We ran r2SCAN on the Ta-Ru compound TaRu (P2/m) and found that its net spin moment is 0.0 μ_B/atom.

When Zn15Hf16OsO48 (R3) is calculated with HSE06, the net spin moment is 0.0 μ_B/atom.